Task: estimate the HSE06 with spin–orbit coupling result for Sb for Si in plane 2 (site 3, with 1 Ti, 2 Ge and 2 Si as neighbours) at a contact of amorphous Ti0.62(Si,Ge)0.38 on Si0.5Ge0.5, sample 2.
Answer: E_seg relative to the bulk -1.64 eV and electron SBH shift -0.0148 eV

Task: estimate the PET-MAD (a learned potential) result for Σ9(114) Cu with Si_i at both GB sites 1 and 2.
Answer: segregation energy per defect 0.148 eV, GB energy 0.861 J m-2 and excess volume per unit area 1.02 Å

Task: estimate the r²SCAN (VASP, relaxed, k points: 3) result for the As-doped a-Ti0.50Si0.50/Si contact (wide-cell sample 1, dopant on Si site 1 in plane 5, with 4 Si neighbors).
Answer: E_seg relative to the bulk -0.28 eV, electron SBH shift -0.356 eV and volume increase due to the dopant 0.201 Å^3

Task: estimate the HSE06 (VASP) result for a -4%-strained palladium (111) surface with adsorbed O atoms.
Answer: E_ads(O) at 1/4 ML -0.636 eV, differential E_ad of O (θ from 1/4 to 1/2 ML) -0.254 eV, O adsorption energy (θ = 1/2 → 1 ML) 1.92 eV and work function change at 1/4 ML 0.56 eV

Q: What does r²SCAN (VASP) give for O_ads on (0001)-oriented Zr?
A: The E_ads(O) at 1/4 ML is -6.20 eV, the differential E_ad of O (θ from 1/4 to 1/2 ML) is -6.10 eV, the O adsorption energy (θ = 1/2 → 1 ML) is -5.58 eV, the work function change at 1/4 ML is -0.15 eV and the wavenumber of the perpendicular mode of adsorbed O at 1/4 ML is 415 1/cm.

Q: What does OrbMol (a learned potential, on PBE0 structures) give for the insertion reaction of AlCl with the H3Si-Br bond?
A: The prereactive complex binding energy is 16.40 kJ/mol, the activation barrier for insertion is 68.33 kJ/mol and the Δ_rE is -126.77 kJ/mol.

Task: estimate the PET-MAD (a learned potential) result for oxygen on Ca(111).
Answer: E_ads(O) at 1/4 ML -6.84 eV, differential E_ad of O (θ from 1/4 to 1/2 ML) -6.63 eV, O adsorption energy (θ = 1/2 → 1 ML) -6.48 eV and wavenumber of the perpendicular mode of adsorbed O at 1/4 ML 261 1/cm

Q: What does PET-MAD (a learned potential) give for oxygen on a monolayer of Pt on Ag(111)?
A: The E_ads(O) at 1/4 ML is -2.64 eV, the differential E_ad of O (θ from 1/4 to 1/2 ML) is -1.66 eV, the O adsorption energy (θ = 1/2 → 1 ML) is -0.206 eV and the wavenumber of the perpendicular mode of adsorbed O at 1/4 ML is 361 1/cm.

Task: estimate the HSE result for the Ge jump between two O neighbors of Si⁴⁺ in amorphous SiO2 (structure A, around site 79, Si-O-Si = 137° and 138°).
Answer: final-state energy relative to the initial state of the hop 0.00283 eV and diffusion barrier 1.35 eV

Task: estimate the HSE result for boron diffusing along the Si²⁺–O–Si⁴⁺ bridge (across site 21, ∠Si–O–Si = 150°) in Si(001)/SiO2 interface model B with net charge +1.
Answer: form. energy (ref. atom in c-Si and same-charge host) 1.54 eV, final-state energy relative to the initial state of the hop 0.199 eV and diffusion barrier 1.66 eV

Q: What does HSE06 with spin–orbit coupling give for the arsenic dopant replacing silicon at site 4 of atomic plane 2 (coordinated by 4 Si) at the interface between silicon and amorphous Mo0.33Si0.67, sample 2?
A: The E_seg relative to the bulk is -1.09 eV and the electron SBH shift is -0.0757 eV.

Task: estimate the PET-MAD (a learned potential) result for Pd migration along the Si⁰-Si²⁺-O path at the Si(001)/SiO2 interface under +2.0% strain (model B, entry 35, Si-Si bond length 2.42 Å, Si-O-Si bond angle 145°).
Answer: final-state energy relative to the initial state of the hop -0.371 eV and diffusion barrier 0.245 eV

Q: What does PET-MAD (a learned potential) give for O2 on Al(111), with oxygen at 3/4 ML?
A: The O2 dissociation activation energy E_a is 0.00 eV and the O2 dissociative chemisorption energy is -12.0 eV.

Q: What does LDA (VASP, on a learned potential's structure) give for the Ru bicrystal boundary on (11-22)?
A: The GB energy is 0.89 J m-2.

Task: estimate the PET-MAD (a learned potential, grain ang: 18, relaxed ang: 13) result for the (10-13) ruthenium grain boundary containing an interstitial carbon impurity in cavity 1.
Answer: segregation energy per defect -0.982 eV and excess volume per unit area 0.264 Å

Task: estimate the PET-MAD (a learned potential, grain ang: 20, relaxed ang: 14) result for a Σ = 5 (310) boundary in molybdenum containing boron in interstitial void 1.
Answer: segregation energy per defect -3.29 eV, GB energy -1.72 J m-2 and excess volume per unit area 0.429 Å

Q: What does PET-MAD (a learned potential) give for S hopping along O-Si⁴⁺-O at a Si(001)/SiO2 interface, model A (around 20: Si-O-Si 144° and 132°) with charge +1?
A: The final-state energy relative to the initial state of the hop is -0.818 eV and the diffusion barrier is 0.342 eV.

Task: estimate the CCSD(T) at the basis limit result for the formation of H3Si–Al(SiH3)–OH from Al(SiH3) and H3Si–OH by insertion.
Answer: prereactive complex binding energy 47.12 kJ/mol, activation barrier for insertion 1.06 kJ/mol and Δ_rE -175.80 kJ/mol

Q: What does BEEF-vdW (Quantum ESPRESSO) give for a +3%-strained iridium (111) surface with adsorbed O atoms?
A: The E_ads(O) at 1/4 ML is -1.58 eV, the differential E_ad of O (θ from 1/4 to 1/2 ML) is -1.34 eV, the O adsorption energy (θ = 1/2 → 1 ML) is -0.739 eV, the work function change at 1/4 ML is 0.25 eV and the wavenumber of the perpendicular mode of adsorbed O at 1/4 ML is 375 1/cm.

Task: estimate the PET-MAD (a learned potential) result for N hopping along Si³⁺-B(for O)-Si⁴⁺ at a thick Si(001)/SiO2 interface, model B (across 33: Si-O-Si 173°) at +5.0% strain.
Answer: final-state energy relative to the initial state of the hop -0.263 eV and diffusion barrier 1.80 eV

Task: estimate the PET-MAD (a learned potential) result for O on Re–Cu–Re(0001).
Answer: E_ads(O) at 1/4 ML -5.14 eV, differential E_ad of O (θ from 1/4 to 1/2 ML) -4.60 eV, O adsorption energy (θ = 1/2 → 1 ML) -4.20 eV and wavenumber of the perpendicular mode of adsorbed O at 1/4 ML 522 1/cm

Q: What does PET-MAD (a learned potential) give for the W Σ17(530) GB with F_i (site 1) + S_i (site 3) + V_W (vacancy at the tight site)?
A: The segregation energy per defect is -3.27 eV, the GB energy is -1.16 J m-2 and the excess volume per unit area is 1.36 Å.

Q: What does a tunnelling model on r²SCAN (VASP, relaxed) give for P for Si in plane 5 (site 3, with 1 Ge and 3 Si as neighbours) at a contact of amorphous Ti0.50(Si,Ge)0.50 on Si0.5Ge0.5, wide sample 3?
A: The log10 of the specific contact resistivity in Ω·cm² is -9.33.

Task: estimate the r²SCAN (our DFT code, relaxing) result for the Cu Σ27(115) GB with interstitial C at site 1 and S substituting for Cu at the expanded site.
Answer: segregation energy per defect -0.415 eV, GB energy 0.00181 J m-2, excess volume per unit area 1.30 Å and GB resistance-area product (RA) 0.6957 fΩ m²

Q: What does kinetic Monte Carlo on r²SCAN (our DFT code) give for oxygen on a monolayer of Ru on Pt(111), after 3 L of O2 at 350 K?
A: The coverage of adsorbed oxygen is 0.098 ML.

Q: What does r²SCAN give for P in a void of the film (site 3, with 5 Pt and 3 Si as neighbours) at a contact of amorphous Pt0.50Si0.50 on Si, sample 3 (remark: the film changed)?
A: The volume increase due to the dopant is 11.5 Å^3, the residual energy after dopant removal is -0.16 eV and the absolute residual volume change after dopant removal is 1.9 Å^3.

Task: estimate the r²SCAN (VASP, relaxed) result for C substituting for Si on the film side of the interface between Si and amorphous Ti0.50Si0.50 (sample 7, site 11, coordinated by 7 Ti and 2 Si).
Answer: E_seg relative to the bulk -0.526 eV, electron SBH shift 0.0481 eV and volume increase due to the dopant -1.11 Å^3

Q: What does LDA (SIESTA, on a learned potential's structure, single-ζ) give for a Σ7(123) grain boundary in Mo with S in hole 1?
A: The GB resistance-area product (RA) is 0.9079 fΩ m².

Q: What does r²SCAN (our DFT code, four layers) give for O_ads on (111)-oriented Pt?
A: The E_ads(O) at 1/4 ML is -1.22 eV, the differential E_ad of O (θ from 1/4 to 1/2 ML) is -0.682 eV, the work function change at 1/4 ML is 0.09 eV and the wavenumber of the perpendicular mode of adsorbed O at 1/4 ML is 471 1/cm.

Q: What does PET-MAD (a learned potential) give for the (10-11) ruthenium grain boundary containing an interstitial oxygen impurity in cavity 2?
A: The segregation energy per defect is -1.39 eV, the GB energy is -1.29 J m-2 and the excess volume per unit area is 0.617 Å.

Task: estimate the r²SCAN (VASP, on a learned potential's structure) result for N migration along the NH–Si⁴⁺–NH path (each NH replacing O) at the Si(110)/SiO2 interface under -1.2% strain (model A, around site 19, Si–O–Si angles of 139° and 147°).
Answer: final-state energy relative to the initial state of the hop -0.236 eV and diffusion barrier 2.25 eV

Task: estimate the PET-MAD (a learned potential, unrelaxed) result for sample 2 of Si0.5Ge0.5 contacted by amorphous Ti0.33(Si,Ge)0.67 with the Si atom at site 1 of plane 4 (adjacent to 1 Ge and 3 Si) replaced by Ga.
Answer: E_seg relative to the bulk 0.136 eV